DFT results

- TiSnO2S2 (space group Cmmm, #65): GGA-PBE cell volume per atom 16.2 Å³ per atom
- GaAlNAs (space group R3m): r²SCAN cell volume per atom 16.6 Å³ per atom